Calculated properties

1. Nb₂MoCo [P4/mmm], uniaxial strain ε = +3.6% along [001]: hybrid DFT (HSE06) calculated band gap 0.00 eV